O interstitial in amorphous In-Ga-Zn-O (In:Ga:Zn = 2:1:3), at a site where it rests at charge 0 as a peroxide ion, with O bonded to Zn at 2.01 Å, Ga at 2.13 Å, Zn at 2.39 Å, and O bonded to Zn at 1.98 Å, Zn at 2.09 Å, In at 2.50 Å, Fermi level at the conduction band minimum, against ½O2
functional: DFT-HSE06
remark: a learned potential made the glass; not checked against measurements, and a related check on crystals missed; one site in one model
charged-state formation energy (q = 0): 0.60 eV

HfSiO4 in the amorphous state, reaction Hf-O + H2S → Hf-SH + H-O of one molecule with one Hf-O bond, lowest obtained in a survey of bonds of the same type
functional: rev-vdW-DF2 on r²SCAN+rVV10 geometries
remark: the same calculation in r2SCAN+rVV10 missed its lab check on reaction energies; a learned potential made the glass; the search is unsure in glasses with a metal; the attacked bond doesn't fully break
reaction energy relative to the gas-phase molecule and the pristine glass (negative = exothermic): -0.87 eV

layered hexagonal (held flat) AlN with Zr on 6.25% of the cation sites and compensating vacancies on 2.08% of the cation sites, clamped to the wurtzite phase's (0001) plane at +1% biaxial strain, one quasi-random Al44Zr3N48 cell
functional: DFT-PBEsol
remark: not checked against measurements
energy difference from the wurtzite film, E − E_film(wurtzite): 226.8 meV per formula unit

polar orthorhombic (Pca21) HfO2 with Sc on 6.25% of the cation sites and compensating vacancies on 1.56% of the O sites, (001) film at -1% biaxial strain, one quasi-random Hf30Sc2O63 cell, uniform polarization reversal with oxygen crossing the cation planes, through Pbcm
functional: HSE06 on r²SCAN+rVV10 geometries
remark: not checked against measurements
ferroelectric switching barrier: 185.9 meV per formula unit

reaction AlI3* → AlI2* + I* on Al-terminated θ-CuAl2(001) precovered with 15.7 Al per nm², supercell area of 1.46 nm²
functional: harmonic transition-state theory on optB88-vdW//rev-vdW-DF2
remark: the same calculation in rev-vdW-DF2 missed its lab check on clean surfaces' barriers; an adsorbed state may be short-lived; may be too fast, as any rise to the separated fragments isn't counted
200 °C forward rate constant, log10(k/s⁻¹): 11.2
300 °C forward rate constant, log10(k/s⁻¹): 11.4
400 °C forward rate constant, log10(k/s⁻¹): 11.6

gaseous MoF2Cl, name: chlorodifluoromolybdenum
functional: binary-encounter-Bethe (BEB) theory on G0W0 levels//ωB97X-D3(BJ)
remark: not checked against measurements
electron-impact ionisation rate coefficient for Maxwellian electrons at kT = 2 eV: 2e-16 m³/s
electron-impact ionisation rate coefficient for Maxwellian electrons at kT = 3 eV: 1.7e-15 m³/s
electron-impact ionisation rate coefficient for Maxwellian electrons at kT = 5 eV: 1.2e-14 m³/s
electron-impact ionisation rate coefficient for Maxwellian electrons at kT = 10 eV: 6.6e-14 m³/s

Ge(111) with one F bonded to every outermost Ge atom, etch step (*Ge)3GeF + MeOH(g) → (*Ge)3Ge(OCH3) + HF(g) (MeOH replacing F), 1.25 nm² supercell
functional: ωB97M-V//r²SCAN+rVV10
remark: not checked against measurements
initial-state adsorption energy E_ads (negative values indicate binding): -0.70 eV
reaction energy from the separated reactants to the separated products: -0.07 eV
ΔE from separated reactants to adsorbed products, prior to desorption: -0.54 eV
desorption energy of the volatile product: 0.47 eV

InAlP2 [P-4m2], Ni on Al's site
functional: DFT-HSE06
remark: this method missed its lab check on levels
emission FWHM at 300 K for hole capture in charge state -2: 0.24 eV

6-cation-layer unsupported (101) slab of anatase TiO2 (space group I41/amd), p(2×1), clean surfaces, 2 Nd on Ti sites plus 1 O vacancy per 39 Å², dopants one cation layer below the surface
functional: one-shot HSE06 on r²SCAN+rVV10 orbitals and geometries
remark: not checked against measurements; includes a move of the O vacancy to the surface
solution energy (taking up hexagonal Nd2O3 and giving off rutile TiO2): 0.670 eV per Nd

the reaction Ti(C6H6)2* → Ti(cyclo[CCHCHCHCHCH])(C6H6)* + H* on Si-terminated C54-TiSi2(111) precovered with 13.2 H per nm², 1.82 nm² cell
functional: harmonic transition-state theory on rev-vdW-DF2
remark: this method missed its lab check on clean surfaces' barriers; the surface itself rearranges; the layer rearranges into a lower form than its reference; the layer has a lower arrangement that the search missed; counts from the reactant's rearranged layer; the search may have missed a lower arrangement of the layer; may include a further rebuilding of the surface; may be too fast, as any rise to the separated fragments isn't counted
200 °C forward rate constant, log10(k/s⁻¹): 3.7
300 °C forward rate constant, log10(k/s⁻¹): 5.2
400 °C forward rate constant, log10(k/s⁻¹): 6.2

CH3OH adsorbed on Mo(321) precovered with 5.4 I per nm², 1.11 nm² cell
functional: rev-vdW-DF2
shortest adsorbate-to-substrate O–Mo bond distance: 2.38 Å
max. C-H bond length (adsorbate): 1.10 Å
d(C–O) in the adsorbate: 1.46 Å
d(O–H) in the adsorbate: 0.99 Å

diffusive transport of copper along the Ir(111)/TiN(111) coincidence interface (TiN terminated by Ti), 16:13 surface unit cells, twist angle 13.9°, in-plane strain in TiN of 0.8% and 0.8%
functional: RPBE
remark: the same calculation in r2SCAN missed its lab check; an idealized interface; metastable, as the host can rebuild around the defect
total activation energy for diffusion along [-101]: 3.52 eV
total activation energy for diffusion along [1-21]: 3.52 eV
change in diffusion activation energy from bulk to boundary (direction of lowest activation energy): -0.29 eV
lowest grain-boundary diffusion activation energy relative to bulk, including the segregation energy: -0.53 eV

hexagonal lanthanum oxide, F_O-V_O associate, charge -1, spin 1, on the O site with 6 La at a mean 2.73 Å and the O site with 4 La at a mean 2.39 Å, about Cs symmetry, nucleus: F with 6 La at 2.67 to 2.95 Å and 3 O at 2.96 to 3.06 Å, part of the defect, 4.91 Å from the atom with the most spin
functional: DD-PBE0 on HSE06 geometries
¹⁹F isotropic hyperfine interaction A_iso: 36.1 MHz
axial component b of the fluorine-19 hyperfine interaction (A∥ = a_iso + 2b): 5.78 MHz
∫(ρ↑ − ρ↓) dV over the atom's Voronoi cell: 0.038 electrons

wurtzite ZnO doped with 25% Ca on the cation sites, (0001) film, +2% biaxial strain, one Zn36Ca12O48 SQS
functional: r²SCAN+rVV10
average Bader charge of Zn: 1.27 e
average Bader charge of Ca: 1.54 e
average Bader charge of O: -1.34 e

gaseous ScCl3, name: scandium trichloride
functional: binary-encounter-Bethe (BEB) theory on G0W0 levels//ωB97X-D3(BJ)
remark: not checked against measurements
total electron-impact ionization cross section Q_ion(12 eV): 0.0189 Å²
total electron-impact ionization cross section Q_ion(15 eV): 1.99 Å²
total electron-impact ionization cross section Q_ion(20 eV): 5.49 Å²
total electron-impact ionization cross section Q_ion(30 eV): 9.82 Å²
total electron-impact ionization cross section Q_ion(50 eV): 13.0 Å²
total electron-impact ionization cross section Q_ion(70 eV): 13.6 Å²

aluminum nitride, B_Al-Zr_Al associate, charge -1, spin 1, about Cs symmetry, nucleus: Zr with 5 N at 2.13 to 2.60 Å, part of the defect and with the most spin
functional: DD-PBE0 on HSE06 geometries
remark: hardly checked against measurements for such a metal; sensitive to the k-mesh; the orbital term is left out, and may be large; the isotropic part lacks core polarization
anisotropic component (A∥ − A_iso)/2 of the ⁹¹Zr hyperfine tensor: 6.28 MHz

bromellite (beryllium oxide), point defect In_Be, q = +1
functional: HSE06 (partly with r²SCAN force constants) + T-matrix
remark: not checked against measurements; the defect's scattering is probably a little low; a charged defect's resonance can depend on the cell's size; from a small supercell, whose images affect the defect strongly
f_res,min from the phonon scattering phase shifts, sharp or broad resonance: 3.6 THz

Si(100)-(2×1):Cl with one Cl per dimer atom, etch step (*Si)2(*SiCl)SiCl + ClF(g) → (*Si)2SiClF + *SiCl2 (ClF breaking the Si-Si dimer bond), cell area 1.18 nm²
functional: transition-state theory on HSE06-D3(BJ)//r²SCAN+rVV10 with a ωB97M-V cluster correction
remark: r2SCAN+rVV10 missed its lab check on barriers; a lower path may exist; for an etchant aimed at that atom, though a free one may go elsewhere
base-10 logarithm of the reaction rate in s⁻¹ per unoccupied site, starting from the gaseous reactant at 1 Torr and 25 °C: -7.4
base-10 logarithm of the reaction rate in s⁻¹ per unoccupied site, starting from the gaseous reactant at 1 Torr and 250 °C: -3.2
base-10 logarithm of the reaction rate in s⁻¹ per unoccupied site, starting from the gaseous reactant at 1 Torr and 600 °C: -0.8
base-10 logarithm of the first-order rate constant in s⁻¹ for reaction of the adsorbed reactant at 25 °C: 1.1

pristine Al(111), band of the C-C stretch of CH bonded to two C (mixed with the bend of CH bonded to Al and two C; bend of CH bonded to two C and Ru; the 4th highest in wavenumber of 4 such; one mode per cell) at the reacting site after the step RuCp2 → Ru(C5H5)* + C5H5*, 1.1 nm² surface cell
functional: DFT-PBEsol
remark: not checked against measurements; the product may have lower forms
surface-normal component of the infrared intensity per cell: 0.0 km/mol

fluorinated rutile SnO2(110), with 4.7 terminal F and 4.7 bridging F per nm², O atom (in Cl2MoO2; bonded to Mo, and to Sn of the surface) of reacted MoO2Cl2 (turned into Cl2FMoO2 (with F from the slab, on F and Sn)), coverage 0.78 per nm²
functional: r²SCAN ΔSCF on r²SCAN+rVV10 geometries
remark: its lab check passed, but had no case like this; other products may be lower
O 1s binding energy (referenced to the vacuum level of the adsorbate-free surface, calibrated to one measured line): 537.15 eV
O 1s CLS relative to the substrate component: -1.50 eV
initial-state term of ΔE_B(O 1s) relative to the substrate line: -1.35 eV
final-state component of the O 1s CLS (referenced to the substrate line): -0.15 eV

indium phosphide [F-43m, #216], ordered alloy with tellurium at a site fraction x = 1/8 on the phosphorus sublattice, In8P7Te (F-43m), uncharged cell
functional: RPBE
average lattice parameter a referred to the host unit cell: 6.151 Å

amorphous In-Ga-Zn oxide (In:Ga:Zn = 2:1:1), O atom (bonded to 4 In at 2.09 to 2.53 Å), defect-free, quenched sample 8
functional: HSE06 on r²SCAN geometries
remark: such values missed their lab check; a learned potential made the glass
¹⁷O quadrupolar coupling constant C_Q: -3.31 MHz

monoclinic zirconia [P2_1/c, #14], Sr_Zr-Ta_Zr associate, charge 0, spin 1/2, about C1 symmetry, nucleus: Ta with 7 O at 1.86 to 2.26 Å, part of the defect, 3.92 Å from the atom with the most spin
functional: DFT-HSE06
remark: transition-metal guests' couplings missed their lab check; this charge is never the stable one; the PAW potential made test molecules' isotropic parts too large; the isotropic part lacks core polarization; in a test radical the isotropic part was over 25% off the all-electron value
A_iso(¹⁸¹Ta): -0.38 MHz

hydroxylated α-cristobalite SiO2(101) (single silanols, 4.9 OH/nm²), band of the Mo-Cl stretch of Cl bonded to Mo (one mode per cell) at the reacting site after the step O-MoCl3(OH)* + H2O → O-MoCl2(OH)2* + HCl (earlier: MoCl5 binds at O-H and loses Cl as HCl, then H2O replaces the grafted group's Cl with OH, releasing HCl), 1.6 nm² surface cell
functional: rev-vdW-DF2
remark: such values missed their lab check in r2SCAN+rVV10; the product may have lower forms
harmonic frequency: 397 cm-1